DFT results

Task: estimate the r2SCAN+U result for V5O12 [P21/c].
Answer: VB effective density of states at 300 K 5.1e+20 cm^-3, spacing between the uppermost valence band and the next one of like spin 0.00 eV and splitting between the highest spin-up and highest spin-down valence states 1.29 eV